Formula & Symmetry & System & Functional & Remark & Result \\
\hline
gaseous Ga(allyl) & - & name: (allyl)gallium & ωB97M-V//ωB97X-D3(BJ) & - & ΔE$_{relax}$ (cation, neutral geometry → cation geometry) -0.61 eV \\
bare Cu(111) surface & - & reaction HfCp(NMe2)3 → Hf(C5H5)(NMe2)2* + NMe2* (HfCp(NMe2)3 = (cyclopentadienyl)tris(dimethylamido)hafnium) at a full inhibitor layer of benzotriazole (bound by benzotriazole → C6H4N3* + ½ H2; 4.7 per nm²), supercell area 1.48 nm², p$_{gas}$ = 10 Pa & transition-state theory on rev-vdW-DF2//r2SCAN+rVV10 & not checked against measurements; a surface atom is drawn up, over an unknown barrier; from a constrained structure, not a true saddle; with estimated vibrations & Arrhenius activation energy of the reaction from the adsorbed state at 250 °C 3.56 eV; log10 of the forward rate constant from the adsorbed state (s⁻¹) at 250 °C -24.5; log10 of the reaction probability per surface collision at 250 °C -39.3 \\
fragmentation pathway [Ir(O)H]⁺ → IrO + [H]⁺ (gas phase) & - & - & ωB97M-V//ωB97X-D3(BJ) & not checked against measurements; a ground state's spin is unsure & ΔE$_{diss}$(0 K) 7.08 eV \\
gaseous MoF5 & - & - & ωB97M-V//ωB97X-D3(BJ) & - & ground-state spin multiplicity 2 \\
gaseous MoF5Cl & - & name: chloropentafluoromolybdenum & PBE0-D3(BJ)//ωB97X-D3(BJ) & not checked against measurements & ionization energy without geometry relaxation 12.77 eV; adiabatic IP 11.50 eV; E(neutral) − E(anion) with both at the neutral equilibrium geometry 3.85 eV; adiabatic electron affinity (AEA) 4.26 eV; vertical detachment energy of the anion 4.61 eV \\
reduced-density amorphous InGaZnO$_{4}$ (ρ = 5.53 g cm⁻³) & - & O atom (bonded to 1 In, 1 Ga and 2 Zn; 3.11 Å from the defect) at interstitial H (charge -1; as H on metal; nearest metals Zn at 1.6 Å, Zn at 1.7 Å, In at 2.3 Å, Ga at 3.3 Å and Zn at 3.5 Å) & r2SCAN & such values missed their lab check; a learned potential made the glass; usually not the lowest form at this charge & oxygen-17 quadrupolar coupling C_Q 2.47 MHz; electric field gradient asymmetry parameter 0.68 \\
L21 AlScAu$_{2}$ & - & (001) single crystal, transport along [110], fully diffuse surface scattering (p = 0) & r2SCAN + a Boltzmann size-effect model & not checked against measurements; its bulk resistivity comes from a calculation that missed its lab check; the phonons aren't converged; the lattice has imaginary phonons at 295 K in one or more functionals & line resistivity at 295 K (5 nm CD, aspect ratio 1) 65.1 μΩ-cm; line resistivity at 295 K (10 nm CD, aspect ratio 1) 52.9 μΩ-cm; line resistivity at 295 K (20 nm CD, aspect ratio 1) 47.3 μΩ-cm \\
the reaction cyclo[CH(SiH2)CHCHCHCH]* → (Cp)* + SiH2* on Si-terminated C49-TiSi2(021) (axes a < c < b) & - & - & rev-vdW-DF2 & - & Si-C separation at the saddle point for the dissociating bond 2.35 angstrom; magnitude of the TS imaginary frequency with the slab atoms held fixed 94 1/cm; net Bader charge of the adsorbate at the transition state -0.64 e; ZPE correction to the forward barrier -0.01 eV \\
monoclinic HfO$_{2}$ & P2$_{1}$/c & magnesium-on-hafnium substitution adjacent to a nitrogen-on-oxygen substitution, +2 charge state, spin-1/2, at the O site with 3 Hf neighbors at an average distance of 2.08 Å, near-C1 symmetry & DD-PBE0 on HSE06 geometries & - & summed spin population Σρ(Hf) 0.05 electrons; summed spin population Σρ(Mg) 0.02 electrons; summed spin population Σρ(N) 0.56 electrons; summed spin population Σρ(O) 0.37 electrons \\
Nb5Cu4Si4 & I4/m & r2SCAN structure & LAK + Boltzmann transport with a constant mean free path & the same calculation in r2SCAN missed its lab check & ordinary Hall coefficient R$_{0}$ at 295 K in a weak field parallel to a (negative for electron-like carriers) 2.36 ×10⁻¹⁰ m³/C; R$_{H}$ (ordinary, B → 0, B ∥ c, T = 295 K, negative if electron-like) -5.38 ×10⁻¹⁰ m³/C; directional mean of the ordinary Hall coefficient for ω$_{cτ}$ ≪ 1 at 295 K (R$_{H}$ < 0 for electrons) -0.219 ×10⁻¹⁰ m³/C \\
gas-phase silylation reaction Ti(CH$_{3}$)Cl$_{3}$ + Si$_{2}$H$_{6}$ → Ti(SiH$_{3}$)(CH$_{3}$)Cl$_{2}$ + SiH$_{3}$Cl & - & - & r2SCAN-D4//ωB97X-D3(BJ) & not checked against measurements & Δ$_{r}$H(298 K) 108.7 kJ mol⁻¹ \\
gas-phase ion-pair dissociation e⁻ + SbOF → SbO⁺ + F⁻ + e⁻ & - & - & CCSD(T)//ωB97X-D3(BJ) & not checked against measurements & thermochemical threshold E$_{th}$(0 K) 9.35 eV \\
gaseous SiHMe2Cl & - & name: chlorodimethylsilane & r2SCAN-D4//ωB97X-D3(BJ) & not checked against measurements & ionization energy without geometry relaxation 10.34 eV; adiabatic IP 9.82 eV \\
low quartz (SiO$_{2}$) & - & carbon-on-oxygen substitution adjacent to lithium in an interstitial position, charge state -1, C1 symmetry & r2SCAN & - & average C–Si bond length over 3 bonds to the defect C 1.761 angstrom; total spin moment m$_{spin}$ 0 μ_B \\
interstitial H near the interface of Al2SiO5 on GaN(0001) & - & 5.1 Å into the GaN from interface 2, the N face, (000-1), of GaN against Al2SiO5, bonded to 1 Ga + 1 N at charge +1, bonded to 3 Ga at charge -1 & HSE06 & one site in one model; one charge is only metastable; this method missed its lab check & (+1/0) charge transition level above the VBM of GaN 3.64 eV; CTL (+1/0) depth below the GaN CBM -0.43 eV; thermodynamic charge-state transition energy (+1/0) measured from the valence band top of amorphous Al$_{2}$SiO$_{5}$ 4.59 eV; CTL (+1/0) depth below the a-Al$_{2}$SiO$_{5}$ CBM 1.13 eV \\
hydroxylated rutile SnO$_{2}$(110) with 4.7 terminal and 4.7 bridging OH groups per nm² & - & reaction O-H* + SnI4 → O-SnI3* + HI (first ligand exchange), 1.29 nm² surface cell & r2SCAN+rVV10 & other bonds change too; sensitive to the slab's thickness & Sn-O bond length of the newly formed bond in the product 1.97 angstrom \\
beta-Si$_{3}$N$_{4}$ & P6$_{3}$/m & iron in an interstitial position, charge +2, spin 2, about Ci symmetry, nucleus: N with 3 Si at 1.76 to 1.78 Å and 1 Fe at 2.38 Å, 2.38 Å from the atom with the most spin, mean of 6 alike & r2SCAN on HSE06 geometries & in a test radical the isotropic part was over 25% off the all-electron value & isotropic part of the nitrogen-14 hyperfine tensor 3.05 MHz; dipolar hyperfine coupling T of ¹⁴N (A∥ = A$_{iso}$ + 2T) 0.92 MHz \\
Hf$_{2}$Si & I4/mcm & - & r2SCAN & not checked against measurements & open-sheet share of the Fermi surface area 53 %; S$_{h}$,closed/S$_{FS}$ (area ratio, closed hole pockets to total Fermi surface) 46 %; closed electron pocket share of the Fermi surface area 1 % \\
corundum (Al$_{2}$O$_{3}$) & - & nitrogen-on-oxygen substitution adjacent to the oxygen vacancy, charge +2, spin 1/2, about C1 symmetry, nucleus: Al with 4 O at 1.80 to 1.92 Å and 1 N at 1.92 Å, 1.92 Å from the atom with the most spin & DD-PBE0 on HSE06 geometries & - & ²⁷Al C$_{Q}$ 10.3 MHz; Voronoi spin population of the atom -0.005 electrons \\
Mo(CO)₆ on clean Ge(100)-p(2×2) with buckled dimers & - & adsorbed as the whole molecule, 0.78 per square nanometre & RPBE-D3//r2SCAN+rVV10 & the same calculation in r2SCAN+rVV10 missed its lab check; at best metastable, as a reacted form is lower in r2SCAN+rVV10 & electronic adsorption energy ΔE$_{ads}$, exothermic negative -0.45 eV \\
amorphous In-Ga-Zn oxide (In:Ga:Zn = 1:2:1) & - & O atom (bonded to 3 Ga; 2.66 Å from the defect) at an O vacancy (charge 0; the missing O was bonded to 3 Ga; nearest metals Ga at 1.5 Å, Ga at 1.7 Å, Ga at 2.6 Å, Ga at 3.4 Å and Zn at 3.4 Å) & HSE06 on r2SCAN geometries & such values missed their lab check; a learned potential made the glass & oxygen-17 quadrupolar coupling C_Q 6.47 MHz \\
P_S in free-standing monolayer penta-PdS$_{2}$ & - & - & rev-vdW-DF2 & a lower bound, as the guest's own compounds aren't counted; not checked against measurements & neutral formation energy, S-rich, with P from black P 0.56 eV; neutral formation energy, Pd-rich, with P from black P 0.27 eV \\
dissociative ionization of gaseous MoF$_{3}$Cl$_{2}$ into MoF$_{2}$Cl$_{2}$ + F⁺ + 2 e⁻ by electron impact & - & - & CCSD(T)//ωB97X-D3(BJ) & not checked against measurements; some of this molecule's thresholds have a large triples correction & thermochemical threshold E$_{th}$(0 K) 21.02 eV \\
Al adatom on Al-terminated D513 Cu2Al3(0001) & - & unreconstructed surface & PBEsol & not checked against measurements; another, rearranged cut of this plane is lower; this ideal face wouldn't be stable in equilibrium & effective formation energy at 300 °C relative to the stoichiometric bulk crystal 0.00 eV \\
pseudomorphic V on monolayer h-BN & - & - & rev-vdW-DF2 & the same calculation in r2SCAN+rVV10 missed its lab check on wetting; the program warned about an electronic state & mean adatom binding energy in the first ML, gas-phase atom reference (positive = bound) 4.23 eV \\
amorphous In-Ga oxide (In:Ga = 1:5) & - & O atom (bonded to 3 Ga at 1.85 to 1.91 Å), defect-free, quenched sample 1 & r2SCAN with semicore states & such values missed their lab check; a learned potential made the glass & oxygen-17 quadrupolar coupling C_Q 5.54 MHz \\
the reaction Al(C2H5)Cl* → AlCl* + C2H5* on Al/Ir-terminated IrAl(110) & - & - & RPBE//rev-vdW-DF2 & this method puts whole depositions too far uphill & ΔE$_{rxn}$ (species adsorbed separately) -0.18 eV \\
the aqueous equilibrium [Cu(H2O)4]⁺ + Br⁻ ⇌ [CuBr(H2O)3] + H2O & - & - & ωB97M-V/SMD//B3LYP-D4 with 12 explicit outer waters & this method missed its lab check; the method's mean absolute error on like measurements is 1.8 log units & log10 K$_{assoc}$ at T = 25 °C 4.2; Δ$_{r}$G° at 25 °C -23.9 kJ mol⁻¹ \\
Nb2C & Pnma & r2SCAN structure, axes b < c < a & r2SCAN + SOC & - & areal ballistic conductance for transport normal to the (001) plane 0.206 ×10¹⁵ S/m²; areal ballistic conductance for transport normal to the (100) plane 0.164 ×10¹⁵ S/m²; areal ballistic conductance for transport normal to the (010) plane 0.165 ×10¹⁵ S/m²; areal ballistic conductance for transport normal to the (110) plane 0.165 ×10¹⁵ S/m²; areal ballistic conductance for transport normal to the (101) plane 0.201 ×10¹⁵ S/m²; areal ballistic conductance for transport normal to the (011) plane 0.179 ×10¹⁵ S/m² \\
conversion of singlet distorted octahedral [CrO$_{2}$Cl$_{2}$(H$_{2}$O)$_{2}$] to singlet trigonal bipyramidal [CrO$_{2}$Cl$_{2}$(H$_{2}$O)] in aqueous solution & - & liquid water as the balancing species & LC-ωPBE-D3(BJ)/SMD//B3LYP-D4 with no outer waters & not checked against measurements & standard Gibbs free energy change at 25 °C -7.1 kJ mol⁻¹ \\
Ni$_{2}$SrGe & P6$_{3}$/mmc & (11$\bar{2}$0) single crystal, transport along [1$\bar{1}$00], fully diffuse surface scattering (p = 0) & r2SCAN + a Boltzmann size-effect model & not checked against measurements; its bulk resistivity comes from a calculation that missed its lab check & thin-film resistivity at 295 K and 5 nm thickness 14.8 μΩ-cm; thin-film resistivity at 295 K and 10 nm thickness 11.5 μΩ-cm; thin-film resistivity at 295 K and 20 nm thickness 9.60 μΩ-cm \\
gaseous RuCl2(CO)2⁺ & - & doublet, cation of: dicarbonyldichlororuthenium & PBE0-D3(BJ)//ωB97X-D3(BJ) & a ground state's spin is unsure & change in electronic energy from doublet to quartet 0.06 eV \\